formula; space group; system; method; remark; result
monoclinic Hg2P3Cl(0 0 1) surface; C2/c; 11.2 Å film; PBE; -; computed lowest direct bandgap 0.419 eV
cubic Laves phase TaCo2; -; substitutional molybdenum on the tantalum site, 25% Mo; PBEsol; doubtful; total magnetic moment per cell 2.56 μB
tetragonal La2NiZnSb4; P-4m2; neutral zinc antisite on the antimony site (site 2 of 3), 32-atom cell; PBE; doubtful; DOS within ~0.4 eV of EF 0.385 states/eV per atom
hexagonal indium(II) sulfide (InS); P-6m2; 2D form, 1 layer; PBE+D3(BJ); -; enthalpy of formation -0.55 eV per atom
ZrTa4C5; R-3m; Hf substituting for Zr, 1 in 4; revTPSS; doubtful: it includes the strain energy of another functional's geometry; energy of substitution -0.20 eV
rhombohedral In2CTe; R3m; -; PET-MAD-S 1.6 (machine-learned potential); -; minimum optical phonon frequency ω_min at the Γ point (imaginary modes negative) 61.04 1/cm
ZnCdO2; -; thin film exposing the (110) face, about 9 Å thick ({100} on the underlying cubic axes), with Sr for the outermost Cd; HSE03; -; computed lowest direct bandgap 1.860 eV
tetragonal Ga4NP3; P-4m2; neutral phosphorus vacancy defect (site 1 of 2), 32-atom cell; r2SCAN; -; "mean outward NN displacement Δr around the defect -0.111 Å; largest atomic shift in the host crystal 0.112 Å"